Calculated properties

r2SCAN+DMFT on the frontier bands at 600 K, paramagnetic predicts that Mg₂ScRuO₆ (P1̄, No. 2) (bands: r2scan, kelvin: 600) has a calculated electronic gap of the paramagnetic phase from dynamical mean-field theory applied to the frontier bands of 3.2 eV, a paramagnetic-state persistent on-site moment (one Cartesian component) from dynamical mean-field theory on the frontier bands of 3 Bohr magnetons and an instantaneous local magnetic moment along one axis from DMFT on the frontier bands of 2.99 Bohr magnetons.

constrained RPA (on r2SCAN's bands without spin) predicts that CaV2O5 (Cmcm) (bands: r2scan) has a constrained-RPA on-site interaction U for the frontier d manifold of 3.3 eV, a cRPA U/W ratio of the frontier d bands of 3.23 and a ratio (cost of electron transfer between two ions)/(orbital broadening by hopping) of 3.39.

DFT-PBE predicts that LiLa2ScS5 (Cmc21) has a density ρ of 4.20 g/cm3 and a cohesive energy of 5.26 eV/atom.

DFT-r2SCAN gives Fe2SiP (Pmn21) (no spin) a density ρ of 6.41 g/cm3, a cohesive energy of 4.63 eV/atom and a N(EF) of 0.42 per eV per atom.

DFT-r2SCAN predicts that ullmannite-type IrSbS has a bulk modulus K of 151 GPa.

r2SCAN+rVV10 gives CaMnO₂ (Fd3̄m, No. 227) a density ρ of 4.37 g/cm3, a formation energy with respect to competing phases of 36 meV per atom and a cohesive energy of 5.41 eV/atom.

r2SCAN+rVV10 predicts that CsCa(OH)₃ (R3, No. 146) has a density ρ of 3.54 g/cm3 and a cohesive energy of 4.14 eV/atom.

DFT-PBE predicts that ScMgAg (P6̄2m, No. 189) has a calculated band gap of 0.00 eV.

DFT-PBE gives LiLaAs₂ (P4/nmm, No. 129) a magnetic moment of 0.00 Bohr magnetons per atom.

r2SCAN+rVV10 predicts that Ba₂Ge₅S₁₂ (P1, No. 1) has a magnetic moment of 0.00 Bohr magnetons per atom.

DFT-r2SCAN predicts that LaMoRu₄Ge₃ (I4mm, No. 107) has a magnetic moment of 0.00 Bohr magnetons per atom.

DFT-r2SCAN predicts that NpIrPtGaSi (P4/nmm, No. 129) has an E_f of -1.03 eV/atom.

r2SCAN linear response gives Mn₄CrS₅ (C222₁, No. 20) (transition: Néel) a Weiss constant θ from linear-response Jij of -905 K.

DFT-HSE06 gives TlCdO₂Cl (C2/m, No. 12) an E_f of -0.87 eV/atom.

DD-RSH-CAM with spin-orbit coupling predicts that BeInAlS4 (Pnma) has a calculated band gap of 3.07 eV.

r2SCAN+rVV10 gives Rb₂MnBr₄ (I4/mmm, No. 139) an E_f of -1.68 eV/atom.

r2SCAN+rVV10 gives LuHS₂ (Cmc2₁, No. 36) a V/N of 21.7 Å3/atom.

DFT-r2SCAN predicts that Mg₄Pt₃H₂ (I4/mmm, No. 139) has a density ρ of 9.67 g/cm3, a formation energy with respect to competing phases of 83 meV per atom, a cohesive energy of 3.79 eV/atom and a N(EF) of 0.15 per eV per atom.

rev-vdW-DF2 predicts that AcOI (P4/nmm, No. 129) has a density ρ of 7.38 g/cm3 and a formation energy with respect to competing phases of -179 meV per atom.

r2SCAN+U predicts that Ca2FeSbO6 (R3) has an E_f of -2.45 eV/atom.

r2SCAN+U+rVV10 predicts that Mn₄F₁₁ (P1, No. 1) has a magnetic moment of 1.13 Bohr magnetons per atom.

r2SCAN+rVV10 gives KCdP (P4/nmm, No. 129) a V/N of 25.3 Å3/atom.

DFT-r2SCAN predicts that GdPd₅Cd₄ (P4/m, No. 83) has a site magnetic moment (max.) of 7.05 Bohr magnetons, a saturation magnetic polarisation Js of 0.47 T, an abs((N_↑ − N_↓)/(N_↑ + N_↓)) at EF of 8 % and an energy gain of the FM state over the most stable alternative spin configuration of 0.0 meV per magnetic atom.

DFT-r2SCAN gives LuScPt₂ (Fm3̄m, No. 225) a bulk modulus K of 141 GPa.

DFT-HSE06 predicts that LiCaC₂N (P1, No. 1) has a calculated minimum direct energy gap of 3.73 eV.

r2SCAN+U gives CaMn₂PtO₆ (Cmmm, No. 65) a V/N of 10.9 Å3/atom.

DFT-PBE predicts that ThUTe₂ (P4/mmm, No. 123) has a V/N of 27.6 Å3/atom.

DFT-r2SCAN gives Ca₈Se₇ (Fm3̄m, No. 225) a calculated band gap of 0.43 eV.

Measurements on VO (face-centred cubic, Fm-3m) find a formation enthalpy of -431.8 kJ/mol (298 K). r2SCAN+U gives VO (Pmmn, No. 59) an E_f of -2.12 eV/atom.

DFT-HSE06 gives FeSiS3 (R3c) a calculated minimum direct energy gap of 2.78 eV.

DFT-r2SCAN predicts that HfNiGa (Pnma, No. 62) has a modulus of rigidity (G) of 68.9 GPa and an E of 181 GPa.

r2SCAN+rVV10 gives chalcopyrite CdSnP₂ a V/N of 25.2 Å3/atom.